Calculated properties

Task: estimate the r2SCAN+rVV10 result for a neutral Mo antisite on the Te site (site 1 of 3) in ordered MoS0.5Te1.5 (space group P-6m2) (supercell size: 48 atoms, reference: pure elements).
Answer: formation energy 3.95 eV